| Crystal | Symmetry | Functional | ΔHf [eV per atom] |
|---|---|---|---|
| NaBeBr3 | C2, #5 | r2SCAN | -1.39 |
| LiNdO2 | Cmcm | r2SCAN | -2.93 |
| KPtBe2 | R-3m, #166 | r2SCAN+rVV10 | -0.28 |
| Lu2SnTe4 | C2/m, #12 | r2SCAN+rVV10 | -1.14 |